First-principles data

With r2SCAN meta-GGA, we obtain for BaCd4Ge2 [Cmmm, No. 65] a density ρ of 7.23 g cm⁻³, a ΔE vs. competing phases of 22 meV per atom, a cohesive energy of the solid of 2.30 eV per atom and a total density of states (TDOS) at E_F of 0.26 per eV per atom.
With r²SCAN+rVV10, we obtain for the La2Sn3Bi3(110) surface [Pmmm, No. 47] a workfunction of 3.55 eV.
Calculations on ScInTe3 [R3m, No. 160] (temperature: 300, mass of: Sc, mass: 114.8) with Boltzmann equation in PET-MAD, on a structure that the potential relaxed and DFT didn't, with Sc's mass set to 114.8 yield a coherence fraction κ_C/κ_L at 300 K (MLIP, BTE, one element's mass changed) of 1.11 %, a proportion of heat-carrying phonon scattering due to 4-phonon interactions at 300 K (Peierls-Boltzmann equation, machine-learning force field, one element assigned a different mass) of 8.9 %, a phonon MFP at 50% κ_L accumulation at 300 K from the MLIP-based BTE with the atomic mass of one element modified of 41.7 nm, a lattice thermal conductivity along the a axis at 300 K from the Boltzmann transport equation using a machine learning interatomic potential, with the mass of one element altered of 4.64 W/m-K, a lattice thermal conductivity along the b axis at 300 K from the Boltzmann transport equation using a machine-learning potential with the atomic mass of one element changed of 4.64 W/m-K and a c-axis κ_L at 300 K (MLIP, phonon BTE, one element's mass modified) of 1.08 W/m-K.
With Boltzmann equation in r²SCAN, we obtain for Lu2O2(CN2) [P-3m1, No. 164] (temperature: 300) a r2SCAN direction-averaged lattice thermal conductivity κ_L at 300 K of 7.08 W/m-K, a lowest directional κ_L at 300 K (r2SCAN, phonon BTE) of 5.12 W/m-K, a κ_ph anisotropy ratio (max/min, 300 K, r2SCAN-BTE) of 1.58, a ⟨Γ/ω⟩ (phonon BTE, r2SCAN, 300 K) of 2.19 % and a fractional contribution of intermode tunnelling to κ_ph at T = 300 K from the phonon Boltzmann equation in r2SCAN of 3.72 %.